Calculated properties

Compound & System & Method & Remark & Lower limit of the ALD temperature window (scanned from 50 to 400 °C) [°C] \\
\hline
thermal ALD of Pt on Pt(111) from PtF6, then Si2H6 & doses: 10 Pa for 2 s then 100 Pa for 10 s, with 5 s purges & a mean-field microkinetic model on r²SCAN+rVV10//rev-vdW-DF2 (worse than guessing on published processes) & this model missed its lab check; some by-products' volatility is assumed; saturation is unsure, as dense layers rebuild the surface; near this end, the outcome rests on a by-product's vapour pressure, which is very unsure; near this end, a gap in growth may be false, as a full layer can jam in the model & 225 \\
thermal ALD of Ni on Ni(111) from Ni(tmeda)Cl2, then O2, then H2 & doses: 10 Pa for 2 s then 100 Pa for 10 s then 100 Pa for 10 s, with 5 s purges, tmeda: tetramethylethylenediamine & a mean-field microkinetic model on r²SCAN+rVV10//rev-vdW-DF2 (worse than guessing on published processes) & this model missed its lab check; the model has no sink for the precursor's carbon, so any that stays limits growth; the precursor may be bound too weakly, as this method favours another spin & 200 \\